Within r2SCAN+rVV10, the (100) surface of CuSb2F12 (P-1) (ending in F over F) is found to have an isotropic part of the surface stress tensor (positive for tension) of 0.2 N/m.
Within r²SCAN, the (001) surface of CaRh2Ge2 (I4/mmm) (ending in half a plane of Ca over Ge) is found to have a surface energy of 1.06 J m⁻².